First-principles data

CrTe$_2$ [C2/m] was studied in rev-vdW-DF2, where its calculated bandgap equals 0.0 eV.

GaAs$_5$Se$_6$Te$_3$ [P3m1] (+3% biaxial strain in the (0001) plane, other dimensions held) was studied in rev-vdW-DF2 (remark: doubtful: the gap is so narrow that the bands may be crossed or inverted), where its calculated bandgap equals 0.1 eV.

U3Si [I4/mcm] was studied in r2SCAN-L, where its calculated bandgap equals 0.0 eV. Experiment gives it a band gap of 0 eV (metallic, no gap).

ordered YSc$_{0.5}$In$_{0.5}$N$_2$ [Pmmm] was studied in EV93, where its calculated bandgap equals 0.9 eV.

FrLi$_3$S$_2$ [P$\bar{3}$m1] was studied in HSE06 hybrid DFT, where its calculated bandgap equals 3.5 eV.

Within HSE06 hybrid DFT, MnCo$_2$B$_4$ [Immm] is found to have a calculated bandgap of 0.0 eV.

Ca$_3$HfTiO$_7$ [I4mm] was studied in DFT (PBEsol), where its calculated bandgap equals 1.7 eV.

Within HSE06 hybrid DFT, Hf$_2$C [P$\bar{3}$m1] (on the lattice of Ta2C) is found to have a calculated bandgap of 0.0 eV.

V3NbW2Ag2 [Pmm2] (at 3 GPa) was studied in r2SCAN meta-GGA, where its calculated bandgap equals 0.0 eV.

Within AM05, Mn$_4$FePtNi$_4$ [P4mm] (+1.6% biaxial strain in the (001) plane) is found to have a calculated bandgap of 0.0 eV.

Within HSE06 hybrid DFT, Sr$_2$AuO$_2$I [R$\bar{3}$m] is found to have a calculated bandgap of 3.6 eV.

Rb$_3$RhH$_6$ [Fm$\bar{3}$m] (at 3 GPa) was studied in HSEsol, where its calculated bandgap equals 4.7 eV.

ZrPt$_2$Se$_4$Te$_2$ [Cm] was studied in HSE06+D3(BJ), where its calculated bandgap equals 0.4 eV.

GdCN2F [Cmcm] (on the lattice of LaCN2F) was studied in M05-2X, where its calculated bandgap equals 6.8 eV.

C$_{14}$H$_{12}$N$_2$Se$_4$ [P$\bar{1}$] was studied in HSEsol, where its calculated bandgap equals 0.0 eV.

Within r2SCAN meta-GGA, Ca$_2$Pd$_3$AgGa$_4$ [P$\bar{4}$m2] (+1% biaxial strain in the (001) plane, other dimensions held) is found to have a calculated bandgap of 0.0 eV.

Within PBEsol+DMFT, ScTi2NbO7 [Cmcm] is found to have a calculated bandgap of 0.0 eV.

Within r2SCANh, stannite CuMn$_2$InSe$_4$ is found to have a calculated bandgap of 1.8 eV.

Within HSE06 hybrid DFT, ordered Sc$_{0.5}$Ga$_{0.5}$N [P3m1] (at 3 GPa) is found to have a calculated bandgap of 3.4 eV.

Within TASK, ordered Mg$_{0.5}$Hg$_{0.5}$SiAs$_2$ [C2] is found to have a calculated bandgap of 1.7 eV.

Within RS-DDH, Si$_3$TeO$_8$ [C2] is found to have a calculated bandgap of 6.7 eV.

Within r2SCAN-L, C$_6$H$_{16}$I$_2$N$_2$Pd [C2/c] (at 4 GPa) is found to have a calculated bandgap of 1.8 eV.

Sn$_6$CuTe$_2$ [P$\bar{6}$2m] was studied in HSE06 hybrid DFT, where its calculated bandgap equals 0.0 eV.

Within HISS, SrPd$_3$B [Imma] is found to have a calculated bandgap of 0.0 eV.

Within rVV10, Co$_4$Zn [I4/m] (spins parallel) is found to have a calculated bandgap of 0.0 eV.

In$_2$AlP$_2$As [P3m1] (+0.8% biaxial strain in the (0001) plane) was studied in LAK, where its calculated bandgap equals 1.5 eV.

MnAl2Ge [Cmcm] (spins alternating (001) planes) was studied in MS1, where its calculated bandgap equals 0.0 eV.

Pb$_4$SnSeTe$_4$ [I4/mmm] was studied in WC, where its calculated bandgap equals 0.4 eV.

MgHg$_2$Zn$_3$Te$_6$ [Pmm2] (at 1 GPa) was studied in HSE06 hybrid DFT, where its calculated bandgap equals 1.4 eV.

BaMgZnGa$_2$ [C2] was studied in DFT (PBEsol), where its calculated bandgap equals 0.0 eV.

ordered Cd$_{0.5}$Zn$_{0.5}$Se$_{0.25}$Te$_{0.75}$ [Fmm2] (C2 order) was studied in r2SCAN meta-GGA, where its calculated bandgap equals 1.2 eV.

SrTe$_3$ [P$\bar{4}$2$_1$m] (at 1 GPa) was studied in HSE06 hybrid DFT, where its calculated bandgap equals 1.2 eV.